An O atom (bonded to 1 In and 2 Ga; 3.73 Å from the defect) at an O vacancy with one H 2.2 Å away (charge -1; as H on metal; the missing O was bonded to 3 Ga; the metals nearest to the vacant site are Ga at 1.5 Å, Ga at 1.6 Å, Ga at 2.2 Å, In at 3.2 Å and Ga at 3.4 Å) in amorphous In-Ga-O with In:Ga = 1:5 was studied in DFT-r2SCAN (remark: such values missed their lab check; a learned potential made the glass; metals trap two of the electrons, and in HSE06 such forms are almost never as stable as charge +1), where its ¹⁷O quadrupolar coupling constant C_Q equals 6.74 MHz and its electric-field-gradient (EFG) asymmetry η equals 0.26.
Within r2SCAN + transition-state theory with a kT/h prefactor, dangling bond on a silicon atom with two Si and one O nearest neighbors, in the vicinity of the Al₂O₃/Si(001) interface (0.6 Å into the Si from interface 1, the upper (001) face of Si against Al2O3, total charge 0, reaction: Si-H + NH3 → Si-NH2 + H2) (remark: one path at one site in one model; the bonds that change differ from those named; not checked against measurements) is found to have a common logarithm of the forward rate coefficient in s⁻¹, with zero-point correction, at 125 °C of 0.9 and a common logarithm of the forward rate coefficient in s⁻¹, with zero-point correction, at 400 °C of 6.0.
the process NH₂OH + GeH(SiH₃)₃ → Ge(ONH₂)(SiH₃)₃ + H₂ in the aqueous phase (undissociated species, c = 1 mol/L, pure H2O as implicit solvent only) was studied in ωB97M-V/C-PCM//B3LYP-D4 (remark: checked against only a few measurements), where its Gibbs free energy change for the reaction at 25 °C equals 18.2 kJ mol⁻¹.
A surface Co atom (bonded to 7 Si, and to Br of the adsorbate; 0.5 Å below the adsorbate-free surface's top heavy atom; one of 2 alike) beside intact adsorbed TiBr4 on pristine CoSi₂(111) terminated by a complete Si–Co–Si triple layer (surface coverage 0.91 nm⁻²) was studied in r2SCAN+rVV10 (remark: partly dissociated, with a bond stretched by over 18%; at best metastable, as a reacted form is lower), where its smallest bonded Co–Si distance equals 2.27 Å, its maximum Co–Si bond length equals 2.38 Å and its r(Co_surf–Br_ads) equals 2.66 Å.
the aqueous cleavage of the In-O bond of In(OH)F(H2O)-OIn(OH)2(H2O) (a cluster model of In2O3) by F⁻ (3 further explicit waters, etchant at 1 mol/L, a path on which the metal first binds the new group) was studied in ωB97M-V/C-PCM//B3LYP-D4 (remark: this method missed its lab check; the change with temperature is unreliable; the metal has fewer neighbors than in many solids, so may react far more easily than its film; the metal may hold too few waters; ωB97M-V's barriers on metals are below measured ones; forms with a further bridge, which can be much lower, were left out), where its log10 of the Eyring rate constant per bond (s⁻¹) at 80 °C and 1 M etchant equals 6.9.
the vapor-phase oxidative addition (OA) step Rh(CH₂CHCH₂)(CO)₂ + CH₃OH → RhH(CH₂CHCH₂)(CH₃O)(CO)₂ was studied in ωB97X-D3(BJ), where its ΔS‡(298 K, 1 bar) relative to separated reactants on the singlet surface equals -170.9 J/(mol K) and its ΔZPE‡ (singlet, relative to separated reactants) equals -5.9 kJ mol⁻¹.
The reaction Ga(C2H5)3(g) → Ga(C2H5)2* + C2H5* (dissociative adsorption; Ga(C2H5)2 goes to the As atom and C2H5 to the Al atom) at two bonded surface atoms (bare Al and bare As) on clean AlAs(110) (1.36 nm² cell) was studied in HSE06-D3(BJ)//r2SCAN+rVV10 (remark: r2SCAN+rVV10 missed its lab check on barriers; a lower path may exist), where its activation energy with respect to the adsorbed reactant equals 0.30 eV, its transition state energy with respect to the isolated reactants equals -1.52 eV, its reverse barrier height Eb,rev equals 0.68 eV and its Ea,overall (largest energy increase from any state to a later one) equals 0.30 eV.
Ba on Hf's site next to W on Hf's site in monoclinic HfO2 (P21/c) (in its lowest form at each charge) was studied in DFT-r2SCAN (remark: not checked against measurements), where its charge-state -2 relaxation volume, Fermi level pinned to the valence band edge equals 21.1 Å3 and its Ω_rel for q = -2 with EF at the conduction-band minimum equals 19.3 Å3.